An In atom (bonded to 6 O at 2.10 to 2.52 Å) in a-InGaZnO₄ (cooling rate 3 K/ps) (quenched sample no. 4, free of defects) was studied in LAK on r²SCAN geometries (remark: such values missed their lab check, which had only other elements; a learned potential made the glass), where its ¹¹⁵In NQCC (C_Q) equals 230 MHz.